{"formula": "Tl₃PbCl₅", "sg": "P4₁, No. 76", "xc": "r2SCAN+rVV10", "B0 [GPa]": 26}
{"formula": "Cs₂CeCl₈", "sg": "C2/m, No. 12", "xc": "r2SCAN+rVV10 shifted to the HSE06 gap", "RI at 589 nm (3° from the c axis)": 1.74, "refractive index nb at 589 nm": 1.75, "principal refractive index at 589 nm (axis close to the bc-plane normal)": 1.92}
{"formula": "Ni₆GaAl", "sg": "P4/mmm, No. 123", "xc": "r2SCAN", "R(450 nm) [%]": 61, "R(550 nm) [%]": 67, "R(633 nm) [%]": 68, "R(650 nm) [%]": 69}
{"formula": "Y4Ni3Si", "sg": "Pmm2", "xc": "r2SCAN", "mean atomic volume [A^3/atom]": 21}
{"formula": "CrPd₄Au₂", "sg": "P1, No. 1", "xc": "r2SCAN", "net magnetization [Bohr magnetons per atom]": 0.0}
{"formula": "ZnGa2SiAs4", "sg": "I-42m", "xc": "r2SCAN shifted to the HSE06 gap", "real part of the refractive index at 589 nm with the electric field perpendicular to c": 3.73, "index of refraction for c-polarized light (589 nm)": 3.78}
{"formula": "KLiNpCl₆", "sg": "P3̄1c, No. 163", "xc": "r2SCAN+rVV10", "mean atomic volume [A^3/atom]": 29}
{"formula": "Ba₄SnTe₅", "sg": "I4/mmm, No. 139", "xc": "r2SCAN+rVV10", "energy offset between the first and second valence bands [eV]": 0.64}
{"formula": "Pb₃MnCl₈", "sg": "C222, No. 21", "xc": "r2SCAN+U+rVV10 shifted to the HSE06 gap", "index of refraction along a at a wavelength of 589 nm": 2.02, "refractive index nb at 589 nm": 1.99, "index of refraction for c-polarized light (589 nm)": 2.09}
{"formula": "Sc2PtCu2", "sg": "Immm", "xc": "r2SCAN", "remark": "metallic, and in good metals electrons carry most of the heat", "B/G": 3.51, "longitudinal sound velocity [km/s]": 4.50, "transverse acoustic velocity [km/s]": 2.04, "average elastic wave velocity vm [km/s]": 2.30, "Debye characteristic temperature [K]": 270, "minimum lattice contribution to the thermal conductivity [W m⁻¹ K⁻¹]": 0.74}
{"formula": "C₁₂H₁₇ClN₄O", "sg": "P1̄, No. 2", "xc": "r2SCAN+rVV10", "ρ_calc [g/cm3]": 1.45}
{"formula": "Ba₆Sr₇Ca₁₆", "sg": "Fm3̄m, No. 225", "xc": "r2SCAN", "net magnetization [Bohr magnetons per atom]": 0.0}
{"formula": "Ba₃GaSb₃", "sg": "Pnma, No. 62", "xc": "HSE06", "theoretical direct band gap [eV]": 0.83, "theoretical band gap in the presence of spin-orbit coupling [eV]": 0.61, "theoretical spin-orbit-corrected direct band-gap energy [eV]": 0.61}
{"formula": "PrRhC₂", "sg": "Amm2, No. 38", "xc": "r2SCAN", "average Bader volume per Pr atom [Å3]": 18.3, "average Bader volume per Rh atom [Å3]": 18.3, "average Bader volume per C atom [Å3]": 11.1}
{"formula": "Pb₂(CN₂)Br₂", "sg": "C2/m, No. 12", "xc": "HSE06", "theoretical band gap [eV]": 3.1}
{"formula": "Cs4U2V2O13", "sg": "Pmmn", "xc": "r2SCAN", "C44 [GPa]": 15.1, "C55 [GPa]": 19.5, "C66 [GPa]": 19.0}
{"formula": "RhAuSn₄", "sg": "Pbam, No. 55", "xc": "r2SCAN", "D(EF) with spin-orbit interaction [per eV per atom]": 0.30}
{"formula": "sodium zinc phosphate", "sg": "P2₁/c, No. 14", "xc": "HSE06", "theoretical direct band gap [eV]": 5.90, "theoretical band gap in the presence of spin-orbit coupling [eV]": 5.86}
{"formula": "CdTcO4", "sg": "C2/c", "xc": "r2SCAN", "net magnetization [Bohr magnetons per atom]": 0.0}
{"formula": "Y₂Ni₄AsP₃", "sg": "P4̄m2, No. 115", "xc": "r2SCAN", "average Bader volume per Y atom [Å3]": 14.2, "average Bader volume per Ni atom [Å3]": 12.2, "average Bader volume per As atom [Å3]": 16.6, "average Bader volume per P atom [Å3]": 17.3}
{"formula": "CaMg₂F₆", "sg": "C2/m, No. 12", "xc": "r2SCAN", "average Bader charge of Ca [e]": 1.71, "average Bader charge of Mg [e]": 1.79, "average Bader charge of F [e]": -0.88}
{"formula": "Y8C3Se3S", "sg": "R-3m", "xc": "r2SCAN", "R(450 nm) [%]": 30, "R(550 nm) [%]": 31, "R(633 nm) [%]": 33, "R(650 nm) [%]": 32}
{"formula": "SrGe₅Br₁₂", "sg": "C2/m, No. 12", "xc": "r2SCAN+SOC", "valence-band spin-splitting energy [meV]": 0.00, "spin-splitting parameter α of the valence band [eV Å]": 0.00, "spin-splitting energy ΔE (CB) [meV]": 0.00, "k-linear conduction-band spin-splitting coefficient [eV Å]": 0.00}
{"formula": "Ta₅Pt₃", "sg": "Cmmm, No. 65", "xc": "r2SCAN", "D(EF) with spin-orbit interaction [per eV per atom]": 0.71, "cohesive energy with SOC [eV/atom]": 7.12}